Simulation summary

vdW-DF2 run on H2O/Rh(111), clean surface, non-dissociative adsorption, θ = 1.01 nm⁻² (remark: the same calculation in r2SCAN+rVV10 missed its lab check) finished: adsorption energy E_ads (negative = exothermic) = -0.37 eV
rev-vdW-DF2 run on Cr(CO)6 adsorbed on the clean Si-Co-Si-terminated CoSi2(111) surface, non-dissociative adsorption, θ = 0.91 nm⁻² (remark: not checked against measurements) finished: adsorption energy E_ads (negative = exothermic) = -0.33 eV
rev-vdW-DF2 run on MoOI2(ads) on Si-terminated MoSi2(112), tetragonal phase (remark: this method missed its lab check; some starts fell apart, so it may be short-lived) finished: E_ads (negative if bound) = -4.60 eV, formation energy ΔE_f with respect to solid molybdenum and gaseous HI, H2O and H2 = -3.65 eV
RPA+rSE@PBEsol//r2SCAN+rVV10 run on AlMe2Cl adsorbed on 4H-SiC(0001), with one OH on each top Si atom, non-dissociative adsorption, θ = 1.02 nm⁻² (remark: not checked against measurements; an idealized termination; counts from the monomer, though the vapour can be largely dimers) finished: adsorption energy E_ads (negative = exothermic) = -0.93 eV
optB88-vdW//rev-vdW-DF2 run on Ni(CO)4–NiSi(010) adsorption system (nickel/silicon surface termination, Miller indices in the b < a < c setting) (remark: the same calculation in rev-vdW-DF2 missed its lab check) finished: E_ads (negative if bound) = -1.48 eV, formation energy ΔE_f with respect to solid nickel and gaseous CH4, H2O and H2 = 6.29 eV
rev-vdW-DF2 run on H2(ads) on Ru(10-15) precovered with cyclopentadienyl (Cp) groups at 2.4 per nm², cell cross-section 1.69 nm^2 (remark: this method missed its lab check on clean surfaces; the search may have missed a lower arrangement of the layer) finished: E_ads (negative if bound) = -0.53 eV
vdW-DF2 run on SiMe3(NMe2) adsorbed on bare TiN(111), ending in Ti, non-dissociative adsorption, θ = 1.08 nm⁻² (remark: the same calculation in r2SCAN+rVV10 missed its lab check; at best metastable, as a reacted form is lower in r2SCAN+rVV10) finished: adsorption energy E_ads (negative = exothermic) = -0.52 eV
ωB97M-V//r2SCAN+rVV10 run on adsorbed acacH (enol) on the bare InP(110) surface, non-dissociative adsorption, θ = 0.68 nm⁻² (remark: the same calculation in r2SCAN+rVV10 missed its lab check) finished: adsorption energy E_ads (negative = exothermic) = -1.21 eV
HSE06-D3//r2SCAN+rVV10 run on PH3 on clean monoclinic HfO2(001), non-dissociative adsorption, θ = 0.95 nm⁻² (remark: not checked against measurements; the surface is metastable, as it has a lower form) finished: adsorption energy E_ads (negative = exothermic) = -1.02 eV
RPBE-D3//r2SCAN+rVV10 run on HfCl4 adsorbed on bare Ge(111), with adatoms and rest atoms (2×2), coverage 0.60 per nm², intact (remark: the same calculation in r2SCAN+rVV10 missed its lab check) finished: adsorption energy E_ads (negative = exothermic) = -0.86 eV
ωB97M-V//r2SCAN+rVV10 run on H2S on Si-CH3-terminated α-cristobalite SiO2(101) (4.9 Si-CH3 per nm²), non-dissociative adsorption, θ = 0.61 nm⁻² (remark: not checked against measurements) finished: adsorption energy E_ads (negative = exothermic) = -0.23 eV
RPBE//rev-vdW-DF2 run on CH3I adsorbed on the Si-terminated TaSi2(10-12) surface (remark: the same calculation in rev-vdW-DF2 missed its lab check) finished: E_ads (negative if bound) = 0.01 eV, ΔE_f (vs. CH4(g), HI(g), H2(g)) = 0.75 eV